Computed values

VW3Rh8 intermetallic [C2/m] was studied in SOGGA11 (remark: doubtful: it includes the strain energy of another functional's geometry), where its energy of mixing from WRh2 and VRh2 in the I4/mmm structure equals -0.555 meV/atom.